First-principles data

## theta-Al2O3, complex of a F atom occupying an O lattice site and a Hf atom occupying an Al lattice site (F_O–Hf_Al), charge -1, spin 1/2, on the O site with 3 Al at a mean 1.83 Å and the Al site with 6 O at a mean 1.93 Å, about C1 symmetry, nucleus: Hf with 5 O at 2.07 to 2.38 Å and 1 F at 2.20 Å, part of the defect and with the most spin
DFT-HSE06 results
net unpaired spin inside the atomic Voronoi polyhedron: 0.440 electrons
s-projected spin magnetization within the atom's PAW sphere: 0.003 electrons
PAW-sphere p spin population of the atom: 0.009 electrons
d-orbital spin population in the atom's PAW sphere: 0.353 electrons

## Mn substituting for Si at the (111) twin boundary in MnP-type NiSi, one solute atom per 1.14 nm²
DFT-PBEsol results
remark: not checked against measurements; the cut leaves faces that lie above the crystal's plain ones
Rice-Wang strengthening energy per solute atom (positive = strengthening, negative = embrittling), solute in its most stable site on either fracture surface: -0.60 eV

## α-cristobalite SiO2(101) surface with 4.9 single silanol groups per nm², Si atom (in C6H18BiClSbSi2; bonded to 3 C and Sb; one of 2 alike) of the adsorbed product of the step O-BiCl2* + Sb(SiMe3)3 → O-BiCl(Sb(SiMe3)2)* + SiMe3Cl (earlier: BiCl3 binds at O-H and loses Cl as HCl), θ = 0.61 nm⁻²
r2SCAN ΔSCF on r2SCAN+rVV10 geometries results
remark: not checked against measurements; the product may have lower forms
initial-state part of the Si 2p3/2 shift (relative to Si bonded to 3 C and Sb in gaseous Sb(SiMe3)3): 0.57 eV

## a 5-atom Mn cluster on Mo(110), lowest form found, unreacted with the surface
r2SCAN+rVV10 results
remark: this method missed its lab check
per-atom dissociation energy of the supported cluster into isolated adatoms: 0.27 eV
detachment energy of one atom to an isolated adatom: 0.43 eV
average energy per atom needed to remove all atoms of the cluster from the surface to vacuum as free atoms: 3.58 eV
reaction energy for dissociation into adsorbed fragments of 3 and 2 atoms: 0.64 eV

## Ta2C (P-3m1, No. 164), Nb diffusion via vacancies, replacing tantalum, with a tantalum-site vacancy as its partner
optB86b-vdW on r2SCAN geometries results
remark: the same calculation in r2SCAN missed its lab check
diffusion activation energy at constant vacancy concentration: 2.96 eV

## OH-terminated m-HfO2(-111) (terminal OH: 2.3 nm⁻², bridging OH: 2.3 nm⁻²), C atom (bonded to 2 H, O and C; one of 3 alike) of intact adsorbed (3-aminopropyl)triethoxysilane, θ = 0.76 nm⁻²
r2SCAN ΔSCF on r2SCAN+rVV10 geometries results
remark: not checked against measurements; partly dissociated, with a bond stretched by over 18%; a bond of the surface opens
core-level C 1s binding-energy shift (relative to C bonded to 2 H, O and C in gaseous APTES): -0.60 eV
initial-state part of the C 1s shift (relative to C bonded to 2 H, O and C in gaseous APTES): 0.61 eV

## In:CdSe in the wurtzite (P6₃mc) structure at [In] = 2.4×10²⁰ cm⁻³, i.e. 1.39% of the Cd sites, periodic dopant array, charge state q = 0, cell fixed to the undoped r2SCAN+rVV10 lattice, no SOC
TASK on r2SCAN geometries results
remark: not checked against measurements
E_F − E_C (undoped host with the same number of electrons in jellium): 0.687 eV

## a shorted capacitor of polar (Pca21) Hf0.5Zr0.5O2 (111) between Ru(0001) electrodes, 6 cation planes thick, ordered alloy, hcp Ru strained to fit the film, abrupt single-domain model, polarization counted from cubic fluorite, with Mo in place of the metal of the electrode's first plane at its top interface, polarized away from the top interface, at the interface that the polarization points away from
r2SCAN+rVV10 results
remark: not checked against measurements
interfacial Zr–Mo contact density (Zr in the film, Mo in the electrode): 15.5 per nm²
min. contact length (film Zr to electrode Mo): 3.03 Å
interatomic distance averaged over Zr(film)···Mo(electrode) contacts: 3.38 Å

## entrance-channel complex of the gas-phase GaF3 + CH3SH → Ga(CH3S)F2 + HF protolysis, 2S+1 = 1
PW6B95-D3(BJ)//ωB97X-D3(BJ) results
remark: not checked against measurements
298 K enthalpy referenced to the isolated reactants: -105.9 kJ/mol

## amorphous gallium zinc oxide with an atomic Ga:Zn ratio of 5:1, O atom (bonded to 2 Ga and 1 Zn; 2.87 Å from the defect) at two interstitial H from a split H2 (charge 0; as one H on metal and a hydroxyl; the metals nearest to either H are Ga at 1.6 Å, Ga at 2.4 Å, Ga at 2.5 Å, Zn at 2.8 Å and Ga at 3.0 Å)
HSE06 on r2SCAN geometries results
remark: such values missed their lab check; a learned potential made the glass
C_Q(¹⁷O): 6.18 MHz

## reaction of [Pt(C3H4N2)(H2O)3]²⁺ with C3H4N2 in water to give [Pt(C3H4N2)2(H2O)2]²⁺ and H2O, ligand, in any protonation state: pyrazole
ωB97M-V/SMD//B3LYP-D4 with 12 explicit outer waters plus a DLPNO-CCSD(T) correction found without them results
remark: the same calculation in ωB97M-V/SMD missed its lab check; the method's mean absolute error on like measurements is 2.3 log units
binding constant expressed as log10 K at 25 °C: 13.1

## zinc-blende GaP (F-43m, No. 216), Sn atom occupying a P lattice site (Sn_P), most stable configuration of each charge state
DFT-HSE06 results
remark: not checked against measurements
transition level ε(0/-1) measured from the VBM: 0.54 eV
dε(0/-1)/dP, referenced to the VBM: -2 meV/GPa
pressure derivative of the (0/-1) level depth below the conduction-band minimum: -18 meV/GPa